DFT results

When an O vacancy with added NH near the interface of amorphous HfO2 on amorphous In2O3 (0.0 Å into the amorphous HfO2 from interface 1) is calculated with r2SCAN (remark: one site in one model; a metastable level in HSE06; the glass itself may hold the carrier; the passivant doesn't stay bonded at the defect; the defect moves or rebonds away from this site; a nearby site is lower; a lower state of another sort isn't counted; includes a wider rearrangement of the stack; its depth differs with its charge; the same calculation in HSE06 missed its lab check), the ε(+4/+3) − E$_{VBM}$, a-In$_{2}$O$_{3}$ is 0.44 eV.